Simulation summary

β-Ga2O3 (C2/m), Sr on Ga's site, on the Ga site with 6 O neighbours at a mean 2.00 Å, net spin 2 μB at charge +1 and 1 μB at charge 0, in a metastable form at charge 0 by HSE (remark: the same atoms are lower as another defect; such values missed their lab check) => effective phonon energy (charge +1, along the +1/0 configuration coordinate) 32 meV, relaxation energy (charge 0, from the geometry of charge +1) 1.29 eV, Huang Rhys factor (charge 0, from the geometry of charge +1) 30, effective phonon energy (charge 0, along the +1/0 configuration coordinate) 38 meV
InGaZnO<sub>4</sub> (P2/m), Ga-vacancy pair (Ga<sub>Zn</sub>–V<sub>Zn</sub>), cation-ordered structure, total magnetic moment 1 μB for q = +2 and 0 μB for q = +1 by r²SCAN (remark: one charge is never the lowest (negative U); such values missed their lab check) => effective phonon energy (charge +2, along the +2/+1 configuration coordinate) 26 meV, relaxation energy (charge +1, from the geometry of charge +2) 1.32 eV, Huang Rhys factor (charge +1, from the geometry of charge +2) 41, effective phonon energy (charge +1, along the +2/+1 configuration coordinate) 28 meV
ferroelectric orthorhombic HfO<sub>2</sub>, Al replacing Hf, total magnetic moment 2 μB for q = +1 and 1 μB for q = 0 by DD-r2SCAN (remark: the same atoms are lower as another defect; such values missed their lab check) => effective phonon energy (charge +1, along the +1/0 configuration coordinate) 28 meV, relaxation energy (charge 0, from the geometry of charge +1) 1.39 eV, Huang Rhys factor (charge 0, from the geometry of charge +1) 39, effective phonon energy (charge 0, along the +1/0 configuration coordinate) 31 meV, emission width at 0 K (electron capture at charge +1) 0.55 eV
rutile SnO<sub>2</sub> (P4<sub>2</sub>/mnm), In replacing Sn, total magnetic moment 2 μB for q = +1 and 1 μB for q = 0 by DD-r2SCAN (remark: such values missed their lab check) => effective phonon energy (charge +1, along the +1/0 configuration coordinate) 26 meV, relaxation energy (charge 0, from the geometry of charge +1) 1.38 eV, Huang Rhys factor (charge 0, from the geometry of charge +1) 41, effective phonon energy (charge 0, along the +1/0 configuration coordinate) 29 meV, emission width at 0 K (electron capture at charge +1) 0.53 eV
β-Si<sub>3</sub>N<sub>4</sub> (P6<sub>3</sub>/m), O-O pair (O<sub>N</sub>–O<sub>i</sub>), N site type: 3 × Si at mean 1.73 Å, spin polarization 1 μB at q = 0 and 0 μB at q = -1 by r²SCAN (remark: such values missed their lab check) => effective phonon energy (charge 0, along the 0/-1 configuration coordinate) 39 meV, relaxation energy (charge -1, from the geometry of charge 0) 1.26 eV, Huang Rhys factor (charge -1, from the geometry of charge 0) 29, effective phonon energy (charge -1, along the 0/-1 configuration coordinate) 38 meV, emission width at 0 K (electron capture at charge 0) 0.54 eV
zinc-blende GaAs (F-43m), Zn on Ga's site next to a vacancy of Ga, net spin 1 μB at charge -1 and 0 μB at charge -2 by HSE (remark: the same atoms are lower as another defect; the spin is unsure; the pair isn't bound at some charges; such values missed their lab check) => effective phonon energy (charge -1, along the -1/-2 configuration coordinate) 11 meV, relaxation energy (charge -2, from the geometry of charge -1) 0.21 eV, Huang Rhys factor (charge -2, from the geometry of charge -1) 17, effective phonon energy (charge -2, along the -1/-2 configuration coordinate) 12 meV, emission width at 0 K (electron capture at charge -1) 0.13 eV
monoclinic ZrO<sub>2</sub> (P2<sub>1</sub>/c), La replacing Zr, total magnetic moment 1 μB for q = 0 and 0 μB for q = -1 by r²SCAN (remark: the same atoms are lower as another defect; such values missed their lab check) => effective phonon energy (charge 0, along the 0/-1 configuration coordinate) 27 meV, relaxation energy (charge -1, from the geometry of charge 0) 1.21 eV, Huang Rhys factor (charge -1, from the geometry of charge 0) 30, effective phonon energy (charge -1, along the 0/-1 configuration coordinate) 34 meV, emission width at 0 K (electron capture at charge 0) 0.61 eV
ZnSe, Zn monovacancy, total magnetic moment 1 μB for q = +1 and 0 μB for q = 0 by HSE (remark: the same atoms are lower as another defect; such values missed their lab check) => effective phonon energy (charge +1, along the +1/0 configuration coordinate) 10 meV, relaxation energy (charge 0, from the geometry of charge +1) 0.32 eV, Huang Rhys factor (charge 0, from the geometry of charge +1) 22, effective phonon energy (charge 0, along the +1/0 configuration coordinate) 13 meV, emission width at 0 K (electron capture at charge +1) 0.19 eV